With rVV10, we obtain for S₃TeZr₂ (P3m1) a density of 4.429 g/cm³, a mean distance to the nearest neighbour of 2.645 Å, a lattice constant a of 3.774 Å, a lattice constant c of 12.35 Å and a mean distance from the Zr site to its 6 nearest neighbours of 2.679 Å.